{"compound": "thermal ALD cycle Mo(PF3)6 / purge / O3 / purge for Mo on Mo(110)", "system": "doses: 10 Pa for 2 s then 100 Pa for 10 s, with 5 s purges", "method": "a mean-field microkinetic model on rev-vdW-DF2 (worse than guessing on published processes)", "remark": "this model missed its lab check; saturation is unsure, as dense layers rebuild the surface; no growth of Mo, with solid MoO2 favoured; that may be false, as this functional puts deposition too far uphill", "net Mo deposition per ALD cycle at 100 °C [atoms/nm²]": 0.00, "net Mo deposition per ALD cycle at 200 °C [atoms/nm²]": 0.00, "net Mo deposition per ALD cycle at 300 °C [atoms/nm²]": 0.00, "net Mo deposition per ALD cycle at 400 °C [atoms/nm²]": 0.00}
{"compound": "thermal ALD cycle MoBr4 → purge → SiH4 → purge for MoSi2 on Si-terminated MoSi2(112) of the tetragonal phase", "system": "doses: 10 Pa for 2 s then 100 Pa for 10 s, with 5 s purges", "method": "a mean-field microkinetic model on rev-vdW-DF2 (worse than guessing on published processes)", "remark": "this model missed its lab check; growth from the precursor alone may be false; some by-products' volatility is assumed; saturation is unsure, as dense layers rebuild the surface; no growth of MoSi2, with solid MoBr2 favoured; that may be false, as this functional puts deposition too far uphill", "net Mo deposition per ALD cycle at 100 °C [atoms/nm²]": 0.00, "net Si deposition per ALD cycle at 100 °C [atoms/nm²]": 0.00}
{"compound": "thermal ALD of Mo3Si on Si-terminated Mo3Si(110) from Mo(PF3)6, then Si2Cl6, then H2", "system": "doses: 10 Pa for 2 s then 100 Pa for 10 s then 100 Pa for 10 s, with 5 s purges", "method": "a mean-field microkinetic model on r2SCAN+rVV10//rev-vdW-DF2 (worse than guessing on published processes)", "remark": "this model missed its lab check; no growth of Mo3Si; that may be false, as this functional puts deposition too far uphill", "net Mo deposition per ALD cycle at 400 °C [atoms/nm²]": 0.00, "net Si deposition per ALD cycle at 400 °C [atoms/nm²]": 0.00}